Formula & Case & Theory & Remark & EB(Y 3d5/2) − EB(substrate Y 3d5/2) [eV] \\
\hline
hydroxylated bixbyite Y₂O₃(111) surface with 3.1 bridging OH groups per nm² & surface Y atom (bonded to 5 O; 1.6 Å below the adsorbate-free surface's top heavy atom; one of 2 alike) beside the adsorbed product of the step O-H* + AlMe3 → O-AlMe2* + CH4, adsorption density 0.52 nm⁻² & HSE06 ΔSCF on r2SCAN+rVV10 geometries & its lab check passed, but had no case like this; the product may have lower forms; less sure for a transition metal in a compound & 0.25 \\